Computed values

PBEsol+Gutzwiller predicts that cubic NbZr3C4 [Pm-3m, cubic] (bands: pbesol) has a quasiparticle mass renormalisation m*/m_DFT within the Gutzwiller approximation (GA) of 1.01, a T-linear electronic heat capacity coefficient per formula unit within the Gutzwiller approximation (GA) of 3.9 mJ/(mol K²) and an RMS local magnetic moment along one axis on the most magnetic site (Gutzwiller approximation) of 1.63 Bohr magnetons.

r²SCAN gives orthorhombic Co2FeEr2 [Immm, orthorhombic] a shear modulus μ of 30 GPa and a Young modulus of 82 GPa.

r²SCAN predicts that Ti4C2O [C2/m] has a mean atomic volume of 11.3 Å^3/atom.

HSE gives monoclinic Mn4SrO8 [C2/m, monoclinic] a mean atomic volume of 13.7 Å^3/atom.

r2SCAN+DMFT at 600 K, paramagnetic predicts that Ca2RhO4 [Cmce] has a largest DMFT instantaneous local moment m_inst along the spin quantisation axis of 1.37 Bohr magnetons, a largest long-lived local moment along one axis in paramagnetic DMFT of 0.48 Bohr magnetons and a DMFT gap in the paramagnetic phase of 0.0 eV.

r²SCAN gives orthorhombic MoTiB2 [Pmc21, orthorhombic] a shear modulus μ of 224 GPa and a Young modulus of 528 GPa.

r²SCAN gives monoclinic AlBi3Sb2O11 [Pc, monoclinic] a mass per unit volume of 8.41 g/cm3, a ΔE vs. competing phases of 5 meV/atom and an E_coh per atom of 4.50 eV per atom.

r2SCAN+U predicts that tetragonal IrFeO4 [I41md, tetragonal] has a shear modulus μ of 89 GPa and a Young modulus of 236 GPa.

r²SCAN gives orthorhombic Al2Ca3Ge2 [Immm, orthorhombic] a mass per unit volume of 3.06 g/cm3, a ΔE vs. competing phases of -12 meV/atom, an E_coh per atom of 3.64 eV per atom and a DOS at the Fermi level of 0.24 per eV per atom.

r²SCAN gives rhombohedral NiCa2Si [R3m, rhombohedral] a shear modulus μ of 14 GPa and a Young modulus of 38 GPa.

r2SCAN+rVV10 predicts that a beta-V2O5(001) slab has a valence band maximum below the vacuum level of 9.09 eV.

r²SCAN gives w-BN [P63mc] a bulk elastic modulus of 392 GPa. Experiment gives BN (P63mc) a bulk modulus of 400 GPa (wurtzite, 300 K).

r2SCAN+U+rVV10 gives monoclinic VMg2Cl6 [C2/m, monoclinic] a maximum magnetic moment on an individual atom of 2.49 Bohr magnetons, a J_s of 0.00 T and a ferromagnetic stabilization energy relative to the lowest competing magnetic order of -14 meV per magnetic atom.

r2SCANh gives tetragonal ZnHg3Te4 [I-42m, tetragonal] a calculated smallest direct gap of 0.46 eV, a mass per unit volume of 7.34 g/cm3 and a ΔE vs. competing phases of 5 meV/atom.

G0W0 with spin-orbit coupling predicts that tetragonal Zr2Ba3O7 [I4/mmm, tetragonal] has a calculated band gap E_g of 5.19 eV.

r²SCAN predicts that a hexagonal Cu2Ta(10-10) slab [P6/mmm, hexagonal] has a surface energy per unit area of 2.58 J/m^2.

r²SCAN predicts that Ca2Ga7Ge [P-4m2] has a mean atomic volume of 20.2 Å^3/atom.

r²SCAN predicts that monoclinic FeMnGe2 [P21, monoclinic] has a maximum magnetic moment on an individual atom of 2.99 Bohr magnetons, a J_s of 1.02 T, an absolute spin polarisation at the Fermi level of 2 % and a ferromagnetic stabilization energy relative to the lowest competing magnetic order of 9 meV per magnetic atom.

the RPA on the volume (on r2SCAN's orbitals) gives tetragonal In4Rb [I4/mmm, tetragonal] a V_RPA of 30.32 Å^3/atom.

r²SCAN predicts that cubic KCs2SbBr6 [Fm-3m, cubic] has a shear modulus μ of 5 GPa and a Young modulus of 14 GPa.

r²SCAN predicts that tetragonal IrGa2O6 [P42/mnm, tetragonal] has a total magnetic moment per atom of 0.00 μB per atom.

HSE predicts that monoclinic NaGaS2O8 [C2/m, monoclinic] has a calculated smallest direct gap of 6.92 eV.

r²SCAN predicts that a hexagonal Ga4Co2Er3(20-21) slab [P-6, hexagonal] has a surface energy per unit area of 1.44 J/m^2.

HSE predicts that monoclinic SiSeS [C2/m, monoclinic] has a calculated band gap E_g of 3.15 eV.